| crystal | symmetry | case | functional | E_form [eV atom⁻¹] |
|---|---|---|---|---|
| SrAlSiN3 | P21 | - | HSE | -1.33 |
| LiTeO2Br | P21/m | - | r²SCAN | -1.34 |
| Ti4MnRu3 | P4/mmm | no spin | r²SCAN | -0.66 |
| anti-Ruddlesden-Popper Sr4P2O | - | - | r²SCAN+rVV10 | -1.81 |
| intermetallic Ca2PdGa3 | Cm | - | r²SCAN | -0.70 |
| Y2SiTe | I41/amd | - | r²SCAN | -1.25 |
| Ba2CuSeO6 | I4/mmm | - | HSE | -1.58 |
| Ga2GeO5 | Pnnm | - | r²SCANh | -2.00 |
| intermetallic BaLaSn | I4/mmm | - | r²SCAN | -0.72 |
| intermetallic ZrTi2 | P6/mmm | - | r²SCAN | 0.03 |
| ZnGa2GeN4 | I-42m | - | r²SCAN+rVV10 | -0.55 |
| calcium rhodium phosphide (CaRh5P3) | Cmcm | - | r²SCAN | -0.84 |